When the (11-20) surface of rhombohedral Sb (space group R-3m) (4.4 Å film) is calculated with PET-OMAD-S (machine-learned potential), the surface energy is 0.31 J/m^2.
When scheelite lanthanum orthoniobate(001) surface (slab thickness = 11.5 Å) is calculated with PET-OMAD-S+D3(BJ) (machine-learned potential), the surface energy is 0.70 J/m^2.
When B2 nickel monoaluminide(110) surface (slab thickness = 14.3 Å) is calculated with DFT-LDA (remark: doubtful: it includes the strain energy of another functional's geometry), the surface energy is 2.04 J/m^2.
When LiFeP(100) surface (space group No. 129) (slab thickness = 9.1 Å) is calculated with GGA-PBE (remark: doubtful: it includes the strain energy of another functional's geometry), the surface energy is 1.64 J/m^2.
When Ga$_{3}$Al$_{2}$P$_{2}$As$_{3}$(11-20) surface (space group No. 160) (slab thickness = 8.0 Å) is calculated with PBE+D3(BJ) (remark: doubtful: it includes the strain energy of another functional's geometry), the surface energy is 0.90 J/m^2.
When TiNbGa$_{2}$(110) surface (space group No. 47) (slab thickness = 4.5 Å) is calculated with PW91 (remark: doubtful: it includes the strain energy of another functional's geometry), the surface energy is 1.37 J/m^2.
We ran PET-OMAD-S (machine-learned potential) on TaNb$_{2}$P$_{3}$(010) surface (space group No. 9) (slab thickness = 14.1 Å) and found that its surface energy is 2.50 J/m^2.
We ran DFT-LDA on the (010) surface of GeSi2N4 (space group P21/m) (6.0 Å film) (remark: doubtful: it includes the strain energy of another functional's geometry) and found that its surface energy is 2.74 J/m^2.
We ran PET-MAD-S 1.6 (machine-learned potential) on Ge$_{2}$SiC(11-20) surface (space group No. 156) (slab thickness = 9.0 Å) and found that its surface energy is 0.84 J/m^2.
When MnFePdNi(110) surface (space group No. 99) (slab thickness = 7.6 Å) is calculated with GGA-PBEsol, the surface energy is 2.03 J/m^2.
When TiMoP$_{2}$(010) surface (space group No. 44) (slab thickness = 5.0 Å) is calculated with SevenNet-l3i5 (machine-learned potential), the surface energy is 2.07 J/m^2.
When Nb$_{4}$CrN$_{5}$(001) surface (space group No. 139) (slab thickness = 11.0 Å) is calculated with r²SCAN (remark: not the ground state; doubtful: it includes the strain energy of another functional's geometry), the surface energy is 1.14 J/m^2.
When the (111) surface of alpha′-Ag3In (space group Pm-3m) (4.8 Å film) is calculated with GGA-PBE (remark: doubtful: it includes the strain energy of another functional's geometry), the surface energy is 0.46 J/m^2.
When SbBN$_{2}$(11-20) surface (space group No. 160) (slab thickness = 8.6 Å) is calculated with GGA-PBEsol (remark: doubtful: the cells may differ in a second way, such as a distortion that only some of them made, so their differences needn't come from the stated change), the surface energy is -2.76 J/m^2.
When NbW(010) surface (space group No. 67) (slab thickness = 4.6 Å) is calculated with WC (remark: doubtful: it includes the strain energy of another functional's geometry), the surface energy is 2.92 J/m^2.
We ran GGA-PBEsol on the (10-10) surface of NbCrGe (space group P-62m) (17.4 Å film) (remark: doubtful) and found that its surface energy is 2.76 J/m^2.
When the (001) face of rutile (titania) (slab thickness = 11.7 Å) is calculated with DFT-LDA, the surface energy is 1.56 J/m^2. Measurements on TiO2 (rutile, P42/mnm) find a mean surface energy of 2.2 J/m² (anhydrous surface).
We ran SevenNet-l3i5 (machine-learned potential) on Zr$_{2}$Ni$_{2}$In(100) surface (space group No. 127) (slab thickness = 7.2 Å) and found that its surface energy is 1.44 J/m^2.
We ran GGA-PBE on hafnium zirconate(010) surface (space group No. 11) (slab thickness = 5.4 Å) and found that its surface energy is 1.43 J/m^2.
We ran revPBE+D3 on wurtzite gallium(III) phosphide(10-10) surface (slab thickness = 6.7 Å) (remark: doubtful: it includes the strain energy of another functional's geometry) and found that its surface energy is 0.89 J/m^2. Experiment gives GaP (F-43m) a surface energy of 1.5 J/m² (single crystal, (110) face, indentation bend fracture).
We ran LDA+U on the (110) surface of HfTiO4 (space group Pmc21) (7.1 Å film) (remark: doubtful: it includes the strain energy of another functional's geometry) and found that its surface energy is 0.67 J/m^2.
We ran GGA-PBE on TiVMnCo(110) surface (space group No. 99) (slab thickness = 4.1 Å) and found that its surface energy is 2.28 J/m^2.
When yttrium nickel borocarbide(100) surface (space group No. 139) (slab thickness = 7.1 Å) is calculated with PBE+rVV10L (remark: doubtful: it includes the strain energy of another functional's geometry), the surface energy is 2.42 J/m^2.
When the (010) face of mohite (dicopper tin trisulfide) (slab thickness = 11.4 Å) is calculated with PBE+D3 (remark: doubtful: it includes the strain energy of another functional's geometry), the surface energy is 0.71 J/m^2.